Calculated properties

Calculations on intact adsorbed 1,3-dimethylimidazol-2-ylidene on Ru(0001), with a full layer of H in fcc hollows (coverage 0.99 per nm²) with r²SCAN on r²SCAN+rVV10 geometries (remark: at best metastable, as a reacted form is lower) yield a post-adsorption work function φ of 3.22 eV.
Calculations on intact adsorbed CH2 on bare Cu(111) (coverage 1.14 per nm²) with r²SCAN on r²SCAN+rVV10 geometries yield a post-adsorption work function φ of 4.67 eV.